Computed values

optB88-vdW//rev-vdW-DF2 gives the reaction Mo(CH2CHCH2)4* + O* → Mo(CH2CHCH2)3* + CH2CH(CH2)O* on Mo(110) precovered with 9.1 O per nm² (slab cell with a surface area of 1.75 nm²) (remark: the same calculation in rev-vdW-DF2 missed its lab check on clean surfaces' barriers; the barrier may be far too high, as the path may not begin at the reactant's lowest pose; the path's real top is probably higher; only an estimate, as no saddle converged; it binds differently on the clean surface; the clean surface's cell may differ in width; the clean surface's value is doubtful) an energy of the transition state less that on the clean surface, both relative to the gas of 1.82 eV.
rev-vdW-DF2 predicts that O2* splitting into 2 O* on Ru(10-15) precovered with 1.2 dmpd per nm² (1.69 nm² cell, dmpd: 2,4-dimethylpentadienyl) (remark: this method missed its lab check on clean surfaces' barriers; the clean surface's value is doubtful; the clean surface's cell may differ in width) has an energy of the transition state less that on the clean surface, both relative to the gas of -0.05 eV.